DFT results

## a-As44Se56
r²SCAN+rVV10 results
remark: a learned potential made the glass
average Born dynamical charge of arsenic: 1.50 e
average Born dynamical charge of selenium: -1.18 e

## amorphous Ti85Bi15 oxide
r²SCAN+rVV10 results
remark: a learned potential made the glass
average Born dynamical charge of bismuth: 4.77 e
average Born dynamical charge of oxygen: -2.72 e
average Born dynamical charge of titanium: 5.35 e

## a-La40O60
r²SCAN+rVV10 results
remark: a learned potential made the glass
average Born dynamical charge of lanthanum: 4.03 e
average Born dynamical charge of oxygen: -2.68 e

## a-Ge26Se50Te24
r²SCAN+rVV10 results
remark: a learned potential made the glass
average Born dynamical charge of germanium: 2.38 e
average Born dynamical charge of selenium: -1.24 e
average Born dynamical charge of tellurium: -0.02 e

## a-HfO0.8N0.8
r²SCAN+rVV10 results
remark: a learned potential made the glass
average Born dynamical charge of hafnium: 4.91 e
average Born dynamical charge of nitrogen: -3.38 e
average Born dynamical charge of oxygen: -2.74 e

## amorphous 88.3HfO2–8.4Al2O3–3.4La2O3 (mol%)
r²SCAN+rVV10 results
remark: a learned potential made the glass
average Born dynamical charge of aluminum: 2.96 e
average Born dynamical charge of hafnium: 4.91 e
average Born dynamical charge of lanthanum: 4.35 e
average Born dynamical charge of oxygen: -2.42 e

## amorphous 41.9SnO2–16.3In2O3–20.9ZnO–20.9ZrO2 (mol%)
r²SCAN+rVV10 results
remark: a learned potential made the glass
average Born dynamical charge of indium: 3.35 e
average Born dynamical charge of oxygen: -2.20 e
average Born dynamical charge of tin: 4.07 e
average Born dynamical charge of zinc: 2.23 e
average Born dynamical charge of zirconium: 5.01 e

## amorphous 40TiO2–17.3Nb2O5–16Ta2O5–26.7HfO2 (mol%)
r²SCAN+rVV10 results
remark: a learned potential made the glass
average Born dynamical charge of hafnium: 5.48 e
average Born dynamical charge of niobium: 6.15 e
average Born dynamical charge of oxygen: -2.54 e
average Born dynamical charge of tantalum: 6.36 e
average Born dynamical charge of titanium: 4.99 e

## amorphous Si43Se57
r²SCAN+rVV10 results
remark: a learned potential made the glass
average Born dynamical charge of selenium: -1.22 e
average Born dynamical charge of silicon: 1.62 e

## a-Sb31As13Se56
r²SCAN+rVV10 results
remark: a learned potential made the glass
average Born dynamical charge of arsenic: 1.04 e
average Born dynamical charge of antimony: 3.07 e
average Born dynamical charge of selenium: -1.97 e

## amorphous 68.4HfO2–31.6Ta2O5 (mol%)
r²SCAN+rVV10 results
remark: a learned potential made the glass
average Born dynamical charge of hafnium: 5.19 e
average Born dynamical charge of oxygen: -2.51 e
average Born dynamical charge of tantalum: 6.12 e

## a-Sb36As28Se36
r²SCAN+rVV10 results
remark: a learned potential made the glass
average Born dynamical charge of arsenic: -0.11 e
average Born dynamical charge of antimony: 2.30 e
average Born dynamical charge of selenium: -2.24 e

## amorphous Ti60Zr28Mg12 oxide
r²SCAN+rVV10 results
remark: a learned potential made the glass
average Born dynamical charge of magnesium: 2.32 e
average Born dynamical charge of oxygen: -2.54 e
average Born dynamical charge of titanium: 5.07 e
average Born dynamical charge of zirconium: 5.38 e

## amorphous 64.9HfO2–16.9Y2O3–12.2La2O3–6.1Al2O3 (mol%)
r²SCAN+rVV10 results
remark: a learned potential made the glass
average Born dynamical charge of aluminum: 2.86 e
average Born dynamical charge of hafnium: 4.79 e
average Born dynamical charge of lanthanum: 4.18 e
average Born dynamical charge of oxygen: -2.45 e
average Born dynamical charge of yttrium: 3.84 e

## amorphous 41.4HfO2–18.3Al2O3–30.8SiO2–9.5ZrO2 (mol%)
r²SCAN+rVV10 results
remark: a learned potential made the glass
average Born dynamical charge of aluminum: 2.91 e
average Born dynamical charge of hafnium: 4.66 e
average Born dynamical charge of oxygen: -2.06 e
average Born dynamical charge of silicon: 3.39 e
average Born dynamical charge of zirconium: 4.67 e

## a-Sb46Ge13Se41
r²SCAN+rVV10 results
remark: a learned potential made the glass
average Born dynamical charge of germanium: 2.06 e
average Born dynamical charge of antimony: 1.47 e
average Born dynamical charge of selenium: -2.32 e